Calculated properties

Within r²SCAN, Ba4NpZr3O12 (Im-3m) is found to have a magnitude of the spin contribution to the neptunium magnetic moment in the presence of SOC of 2.39 μ_B.
C7H5CuN4S (P21/c) was studied in r²SCAN+rVV10, where its electron effective mass m* equals 5.70 m0.
Within r²SCAN+U, CsVMo2O8 (P-3m1) is found to have a mean local plus induced spin moment per V atom of 2 μ_B.
Within r²SCAN, Sc2AuGa2 (P4/mbm) is found to have an average Bader volume per Sc atom of 12.0 Å3, an average Bader volume per Au atom of 27.9 Å3 and an average Bader volume per Ga atom of 20.2 Å3.
Within r²SCAN shifted to the HSE06 gap, Rb2KAlH6 (Fm-3m) is found to have a photon energy at which the direct absorption coefficient reaches 10 μm⁻¹ of 5.81 eV, an α at 589 nm (direct transitions only) of 0.00 per μm and a theoretical maximum power conversion efficiency of a 0.5 μm thick solar cell from direct absorption of 0.0 %.
Within r²SCAN+rVV10, Ba2AlSbAs (P21/m) is found to have a Ba 5d projected DOS at the Fermi level (states/eV per Ba atom) of 0.45, an Al 3p projected DOS at the Fermi level (states/eV per Al atom) of 0.43, a Sb 5s projected DOS at the Fermi level (states/eV per Sb atom) of 0.050, a Sb 5p projected DOS at the Fermi level (states/eV per Sb atom) of 0.15, an As 4s projected DOS at the Fermi level (states/eV per As atom) of 0.004 and an As 4p projected DOS at the Fermi level (states/eV per As atom) of 0.11.
Sr2Ru2Rh3B4 (Fmmm) was studied in r²SCAN, where its density of states at the Fermi level equals 0.44 per eV per atom.
Within r²SCAN+rVV10, Sr6IrZn (C2/m) is found to have a shear modulus of 8.7 GPa, a Young modulus of 22.1 GPa, a ν of 0.26, a ρ of 3.69 g cm⁻³, a K of 15.2 GPa and a universal anisotropic index of 0.51.
Ta3V8Pt (R3m) was studied in r²SCAN, where its Drude plasma energy ħΩ_p equals 3.15 eV, its vF,rms equals 2.50 ×10⁵ m/s, its figure of merit ρ0λ equals 14.6 ×10⁻¹⁶ Ω m², its smallest intraband plasma frequency equals 2.87 eV, its largest principal plasma frequency equals 3.28 eV and its ρλ product along the best axis equals 13.4 ×10⁻¹⁶ Ω m².
Sc5Nb (Cmmm) was studied in r²SCAN, where its density of states at the Fermi level equals 1.09 per eV per atom.
WMo2Se2S4 (P-6m2) was studied in r²SCAN+rVV10, where its average QTAIM charge of W equals 1.14 e, its average QTAIM charge of Mo equals 1.33 e, its average QTAIM charge of Se equals -0.56 e and its average QTAIM charge of S equals -0.67 e.
Within r²SCAN, PrGa (Cmcm) is found to have a bulk modulus K of 56 GPa.
Zr3RhPd2 (Cmmm) was studied in r²SCAN, where its hyperbolic bandwidth equals 0.00 eV and its mean interband ε″ (800–2500 nm) equals 42.
La2CuGa7 (P4mm) was studied in r²SCAN, where its real part of the dielectric constant at a wavelength of 633 nm equals -3.7 and its absorptive part ε2 of the complex permittivity for 633 nm light equals 29.
Ca2Zn2Sn3 (Cmcm) was studied in r²SCAN, where its nearest-neighbour spacing d(Zn–Zn) equals 2.66 Å, its Zn–Sn nearest-neighbor distance equals 2.70 Å, its Ca–Sn nearest-neighbor distance equals 3.27 Å and its Ca–Zn nearest-neighbor distance equals 3.28 Å.
Y5SbS5 (C2/m) was studied in r²SCAN+rVV10, where its average Bader volume per Y atom equals 15.3 Å3, its average Bader volume per Sb atom equals 36.6 Å3 and its average Bader volume per S atom equals 31.3 Å3.